{"formula": "Sc2MnAgC", "sg": "P4/mmm", "case": "+2.25% shear strain between [001] and [110]", "xc": "GGA-PBEsol", "magnetic moment [μB/atom]": 0.0}
{"formula": "AuCo3N", "sg": "P-4m2", "xc": "r²SCAN", "remark": "not the ground state", "magnetic moment [μB/atom]": 0.0}
{"formula": "ErISe", "sg": "Pmmn", "xc": "MS-B86bl", "remark": "not the ground state", "magnetic moment [μB/atom]": 1.0}
{"formula": "HNiOCl", "sg": "Cm", "case": "spins 120° spiral", "xc": "GGA-PBEsol", "magnetic moment [μB/atom]": 0.0}
{"formula": "Cu3O4Sr", "sg": "P4/mmm", "xc": "r²SCAN", "remark": "doubtful", "magnetic moment [μB/atom]": 0.2}
{"formula": "Fe7Sn", "sg": "I4/mmm", "case": "-3% uniaxial strain along [001]", "xc": "GGA-PBEsol", "magnetic moment [μB/atom]": 1.9}
{"formula": "S5SnTeV2", "sg": "P3m1", "case": "on the lattice of SnMo2S5Te", "xc": "HSE06+D3(BJ)", "magnetic moment [μB/atom]": 0.2}
{"formula": "F4GeNi", "sg": "C2/c", "case": "at 3 GPa", "xc": "GGA-PBEsol", "magnetic moment [μB/atom]": 0.3}
{"formula": "CrHf2N4Zr", "sg": "Pmmm", "xc": "MS1", "magnetic moment [μB/atom]": 0.3}
{"formula": "I6MnRu", "sg": "C2/m", "xc": "rev-vdW-DF2", "magnetic moment [μB/atom]": 0.6}
{"formula": "AgCo4Fe", "sg": "Pmm2", "xc": "GGA-PBEsol", "magnetic moment [μB/atom]": 1.5}
{"formula": "CoPt5Zn4", "sg": "P4/mmm", "case": "+0.5% biaxial strain in the (001) plane", "xc": "HSE", "magnetic moment [μB/atom]": 0.3}
{"formula": "HgCoC4N4Se4", "sg": "I-4", "case": "-0.8% biaxial strain in the (001) plane", "xc": "LDA", "magnetic moment [μB/atom]": 0.2}
{"formula": "Co2Ni3Pd2", "sg": "Cm", "xc": "HSE", "remark": "doubtful: the cell isn't fully relaxed", "magnetic moment [μB/atom]": 1.1}
{"formula": "Cu4FeS5", "sg": "I-4", "xc": "GGA-PBEsol", "magnetic moment [μB/atom]": 0.2}
{"formula": "Cs2F6Fe", "sg": "P-3m1", "case": "spins alternating (10-10) planes", "xc": "LDA", "magnetic moment [μB/atom]": 0.1}